DFT results

## TiTaCrIr (space group F-43m)
r2SCAN meta-GGA results
unscreened intraband plasma energy: 3.01 eV
energy of the lowest plasmon mode: 14.95 eV
percentage of solar radiation absorbed by an opaque slab: 39 %
daylight transmittance of a 10 nm film: 11 %
mean ε2 over 800–2500 nm (interband only, no Drude term): 37

## Sr<sub>3</sub>Ag<sub>2</sub>In<sub>4</sub> (space group C2/m)
r2SCAN meta-GGA results
interband contribution to ε<sub>2</sub> at 3 eV: 8.2
interband contribution to ε<sub>2</sub> at 5 eV: 4.0

## VRh<sub>4</sub>Zn<sub>2</sub>In (space group P4/mmm)
r2SCAN meta-GGA results
unscreened intraband plasma energy: 3.01 eV
smallest principal Drude plasma energy ħω_p: 2.82 eV
energy of the lowest plasmon mode: 13.18 eV
percentage of solar radiation absorbed by an opaque slab: 42 %
daylight transmittance of a 10 nm film: 12 %
hyperbolic spectral bandwidth Δ(ħω): 0.00 eV

## Rb<sub>3</sub>HI<sub>2</sub> (space group P-3m1)
r2SCAN + spin-orbit coupling results
spin-orbit-induced spin splitting in the valence band: 0.00 meV
spin-splitting coefficient α<sub>VB</sub>: 0.00 eV Å
CB spin splitting: 0.00 meV
SOC-induced spin-splitting parameter α (conduction band): 0.00 eV Å

## CrIr<sub>5</sub> (space group Cmmm)
r2SCAN meta-GGA results
CIE L*: 87
color coordinate a*: 0.00
b*: 0.00
C* value in CIELAB color space: 0.00

## BaLaPdSe<sub>3</sub> (space group Cmcm)
r2SCAN+rVV10 results
5p-projected electron count per Ba site in the occupied bands: 6.0
centre of gravity of the occupied Ba 5p states with respect to the Fermi energy: -12.80 eV
5d-projected electron count per La site in the occupied bands: 1.9
4f-projected electron count per La site in the occupied bands: 0.2
centre of gravity of the occupied La 4f states with respect to the Fermi energy: -1.34 eV
4d-projected electron count per Pd site in the occupied bands: 9.2

## CuHf<sub>2</sub>F<sub>11</sub> (space group C2/c)
r2SCAN shifted to the HSE06 gap results
refractive index n<sub>b</sub> at 589 nm: 1.63
principal refractive index at 589 nm (axis inclined 22° to c): 1.66
n(589 nm) at 63° from the a axis: 1.75

## Ba<sub>2</sub>Zn<sub>3</sub>Ga<sub>5</sub> (space group P-4m2)
r2SCAN meta-GGA results
absorption cross section per unit volume of a small sphere in water from 400 to 700 nm: 14 μm²/μm³
absorption cross section per unit volume of a small sphere in water from 700 to 1350 nm: 5.9 μm²/μm³

## PtCu<sub>6</sub>Zn<sub>2</sub> (space group C2/m)
r2SCAN meta-GGA results
reflectivity for light of wavelength 450 nm: 55 %
reflectivity for light of wavelength 550 nm: 65 %
reflectivity for light of wavelength 633 nm: 76 %
reflectivity for light of wavelength 650 nm: 78 %

## Tl<sub>2</sub>CoBr<sub>2</sub>F<sub>2</sub> (space group C2/m)
r2SCAN+U+rVV10 results
a-axis hole mass m<sub>h</sub>,a: 0.64 m_e
effective mass of holes along c*: 1.5 m_e
b-axis hole effective mass: 1.6 m_e

## RuCu3Tl2F12 (space group C2/m)
r2SCAN+U results
minimum copper–fluorine bond distance d<sub>min</sub>: 1.90 Å
minimum ruthenium–fluorine bond distance d<sub>min</sub>: 1.92 Å
minimum thallium–fluorine bond distance d<sub>min</sub>: 2.79 Å

## ScNiPtSn (space group F-43m)
r2SCAN meta-GGA results
interband contribution to ε<sub>2</sub> at 0.5 eV: 54
interband contribution to ε<sub>2</sub> at 0.75 eV: 32
interband contribution to ε<sub>2</sub> at 1 eV: 20
interband contribution to ε<sub>2</sub> at 1.25 eV: 21
interband contribution to ε<sub>2</sub> at 1.5 eV: 17
interband contribution to ε<sub>2</sub> at 2 eV: 15

## Co<sub>2</sub>NiPt (space group I-4m2)
r2SCAN meta-GGA results
absorption cross section per unit volume of a small sphere in water from 400 to 700 nm: 11 μm²/μm³
absorption cross section per unit volume of a small sphere in water from 700 to 1350 nm: 3.6 μm²/μm³

## Sc<sub>5</sub>MgNi<sub>6</sub> (space group Immm)
r2SCAN meta-GGA results
absorption cross section per unit volume of a small sphere in water from 400 to 700 nm: 22 μm²/μm³
absorption cross section per unit volume of a small sphere in water from 700 to 1350 nm: 7.9 μm²/μm³

## NbFeGa (space group Imma)
r2SCAN meta-GGA results
CIE L*: 78
color coordinate a*: 2
b*: 1
C* value in CIELAB color space: 2

## Sc<sub>2</sub>Pd<sub>9</sub>Ag (space group P4/mmm)
r2SCAN meta-GGA results
worst-axis ρ<sub>0λ</sub>: 14.4 ×10⁻¹⁶ Ω m²